Computed values

## SiH2Cl2 adsorbed on Ru/Si-terminated CsCl-type RuSi(110) precovered with 3.1 PF3 per nm², surface cell area 0.97 nm²
rev-vdW-DF2 results
remark: it may split as it lands
adsorbate net charge from Bader charge analysis: 0.01 e
adsorbate-induced work function change: 0.04 eV
highest adsorbate normal-mode frequency (harmonic approximation): 1810 cm-1

## SiH2I adsorbed on Si-terminated tetragonal MoSi2(112) precovered with 5.6 I per nm², 1.24 nm² cell
rev-vdW-DF2 results
remark: the surface itself rearranges; the layer rearranges into a higher form than its reference, and a lower one may exist; an adsorbed state may be short-lived; the search may have missed a lower arrangement of the layer
adsorbate net charge from Bader charge analysis: 0.01 e
adsorbate-induced work function change: -0.14 eV
highest adsorbate normal-mode frequency (harmonic approximation): 2179 cm-1

## CHC(O)CHCC adsorbed on the Al/Ru-terminated RuAl(110) surface
rev-vdW-DF2 results
adsorbate net charge from Bader charge analysis: -2.41 e
adsorbate-induced work function change, one adsorbate per 1.01 nm²: -0.17 eV
highest adsorbate normal-mode frequency (harmonic approximation): 3049 cm-1

## Ni(CH3C(CH2)CH3)Cl adsorbed on Al-terminated NiAl(100)
rev-vdW-DF2 results
remark: a bond is so stretched that an adsorbate may be little more than its pieces
adsorbate net charge from Bader charge analysis: -3.13 e
adsorbate-induced work function change, one adsorbate per 1.0 nm²: 0.08 eV
highest adsorbate normal-mode frequency (harmonic approximation): 2963 cm-1

## CHOH on O-precovered Ru(0001) (5.9 O/nm²), surface cell area 1.02 nm²
rev-vdW-DF2 results
adsorbate net charge from Bader charge analysis: -0.25 e
adsorbate-induced work function change: -0.50 eV
highest adsorbate normal-mode frequency (harmonic approximation): 3508 cm-1

## AlBrI<sub>3</sub> on Al-terminated D0₂₃-ZrAl<sub>3</sub>(110)
rev-vdW-DF2 results
remark: some starts fell apart, so it may be short-lived
adsorbate net charge from Bader charge analysis: -0.77 e
adsorbate-induced work function change, one adsorbate per 1.47 nm²: 0.47 eV
highest adsorbate normal-mode frequency (harmonic approximation): 416 cm-1

## H adatom on the Ni-terminated (100) facet of δ-Ni<sub>2</sub>Si, with lattice parameters b < a < c and 2.9 CH<sub>2</sub>CHCH<sub>2</sub> per nm² preadsorbed, surface cell area 1.05 nm²
rev-vdW-DF2 results
adsorbate net charge from Bader charge analysis: -0.23 e
adsorbate-induced work function change: 0.01 eV
highest adsorbate normal-mode frequency (harmonic approximation): 1334 cm-1

## tricarbonyl(1,3-cyclohexadiene)ruthenium adsorbed on Mo(110), with half a layer of O in threefold hollows (2×1), adsorbed as the whole molecule, 0.89 per square nanometre
r²SCAN+rVV10 results
remark: a bond of the surface opens
Q<sub>Bader</sub>(adsorbate), net: -1.65 e

## SiH2CH3 adsorbed on Si-terminated NiSi2(111) precovered with 5.2 CH2CHCH2 per nm², 1.15 nm² cell
rev-vdW-DF2 results
remark: the surface itself rearranges; the layer has a lower arrangement that the search missed; the search may have missed a lower arrangement of the layer
adsorbate net charge from Bader charge analysis: 0.04 e
adsorbate-induced work function change: -0.05 eV
highest adsorbate normal-mode frequency (harmonic approximation): 3065 cm-1

## single-atom Si adsorbate on the Ir(100) facet
rev-vdW-DF2 results
adsorbate net charge from Bader charge analysis: 0.86 e
adsorbate-induced work function change, one adsorbate per 1.19 nm²: -0.16 eV
highest adsorbate normal-mode frequency (harmonic approximation): 293 cm-1

## CH<sub>3</sub>CH(CH<sub>3</sub>)NCHCNCH(CH<sub>3</sub>)CH<sub>3</sub>_ad on the mixed Co–Si termination of CoSi(100) already covered by Si adatoms at an areal density of 12.8 nm⁻², surface cell area 1.56 nm²
rev-vdW-DF2 results
adsorbate net charge from Bader charge analysis: -1.87 e
adsorbate-induced work function change: -0.83 eV
highest adsorbate normal-mode frequency (harmonic approximation): 3047 cm-1

## SiMe3Cl adsorbed on bare Si(111), with adatoms and rest atoms (2×2), adsorbed as the whole molecule, 0.65 per square nanometre
r²SCAN+rVV10 results
remark: at best metastable, as a reacted form is lower in r2SCAN+rVV10
Q<sub>Bader</sub>(adsorbate), net: -0.03 e
adsorption-induced change in vacuum level, ΔE<sub>vac</sub>: -0.49 eV

## OH* on Si-terminated Mo<sub>3</sub>Si(110) precovered with 17.7 Si*/nm², surface cell area 1.35 nm²
rev-vdW-DF2 results
remark: the search may have missed a lower arrangement of the layer
adsorbate net charge from Bader charge analysis: -0.83 e
adsorbate-induced work function change: 0.05 eV
highest adsorbate normal-mode frequency (harmonic approximation): 3461 cm-1

## CH<sub>3</sub>O adsorbed on a (211) rhodium surface already carrying 1.7 ethylcyclopentadienyl ligands per square nanometer, surface cell area 1.78 nm²
rev-vdW-DF2 results
adsorbate net charge from Bader charge analysis: -0.45 e
adsorbate-induced work function change: -0.03 eV
highest adsorbate normal-mode frequency (harmonic approximation): 2956 cm-1

## AlH(CH3) adsorbed on Al/Rh-terminated RhAl(110) precovered with 15.8 Rh per nm², 1.01 nm² cell
rev-vdW-DF2 results
remark: a bond is so stretched that an adsorbate may be little more than its pieces; a pose with a barely broken bond is lower; an adsorbed state may be short-lived
adsorbate net charge from Bader charge analysis: 1.13 e
adsorbate-induced work function change: -0.35 eV
highest adsorbate normal-mode frequency (harmonic approximation): 3027 cm-1

## SiH<sub>3</sub>SiH<sub>2</sub> on Si-terminated CoSi<sub>2</sub>(111) with 0.7 iPr-DAD nm⁻² preadsorbed, 1.49 nm² cell, iPr-dad: 1,4-diisopropyl-1,4-diazabutadiene
rev-vdW-DF2 results
adsorbate net charge from Bader charge analysis: -0.06 e
adsorbate-induced work function change: 0.18 eV
highest adsorbate normal-mode frequency (harmonic approximation): 2130 cm-1